Computed values

Task: estimate the BEEF-vdW on rescaled rev-vdW-DF2 geometries result for Ga substituting for one Mo atom at a depth of 3.0 Å in Mo(100) (remark: the same calculation in rev-vdW-DF2 missed its lab check on pure metals).
Answer: substitution energy (Ga taken from gaseous GaH3 minus 3/2 H2, Mo returned to solid Mo) -1.53 eV

Q: What does rev-vdW-DF2 give for Ru in place of one Si atom 3.1 Å below the Si-terminated PtSi(011) surface (axes b < a < c) (remark: this method missed its lab check on pure metals)?
A: The substitution energy (Ru taken from solid Ru, Si returned to solid Si) is 2.53 eV and the segregation energy (from the like site 5.1 Å deep, negative if this site is favored) is -0.20 eV.

Task: estimate the rev-vdW-DF2 result for copper incorporated at one Al lattice site 2.3 Å beneath the Al-terminated (001) surface of CuAl₂ (θ) (remark: this method missed its lab check on pure metals).
Answer: substitution energy (Cu taken from solid Cu, Al returned to solid Al) 0.25 eV and segregation energy (from the like site 4.7 Å deep, negative if this site is favored) -0.05 eV

Task: estimate the rev-vdW-DF2 result for stepped Ru(101̄5) with one Ru atom at a depth of 0.8 Å replaced by Ta (remark: this method missed its lab check on pure metals).
Answer: substitution energy (Ta taken from solid Ta, Ru returned to solid Ru) -1.13 eV and segregation energy (from the like site 3.9 Å deep, negative if this site is favored) -0.26 eV

Task: estimate the BEEF-vdW on rescaled rev-vdW-DF2 geometries result for Sc in place of one Al atom 2.5 Å below the Al/Sc-terminated Al3Sc(111) surface (remark: the same calculation in rev-vdW-DF2 missed its lab check on pure metals).
Answer: substitution energy (Sc taken from solid Sc, Al returned to solid Al) 0.68 eV and segregation energy (from the like site 4.9 Å deep, negative if this site is favored) -0.10 eV

Task: estimate the rev-vdW-DF2 result for the (112) slab of tetragonal MoSi₂ with one Ge atom substituted at the Mo site 5.0 Å below its Si-terminated surface (remark: this method missed its lab check on pure metals).
Answer: substitution energy (Ge taken from solid Ge, Mo returned to solid Mo) 4.39 eV

Task: estimate the r2SCAN+rVV10 on rescaled rev-vdW-DF2 geometries result for N substituting for one Co atom at a depth of 4.3 Å in Co/Si-terminated CoSi(100) (nitrogen relaxes away from the ideal site) (remark: the same calculation in rev-vdW-DF2 missed its lab check on pure metals; the slab may have a lower magnetic state; the clean slab may be magnetic).
Answer: substitution energy (N taken from gaseous NH3 minus 3/2 H2, Co returned to ferromagnetic solid Co) 4.10 eV

Q: What does r2SCAN+rVV10 on rescaled rev-vdW-DF2 geometries give for the Ni/Si-terminated NiSi(111) slab with Ag substituted for one of its top-layer Si atoms (shortest axis b, longest axis c) (remark: the same calculation in rev-vdW-DF2 missed its lab check on pure metals)?
A: The substitution energy (Ag taken from solid Ag, Si returned to solid Si) is 0.84 eV and the segregation energy (from the like site 4.9 Å deep, negative if this site is favored) is -1.17 eV.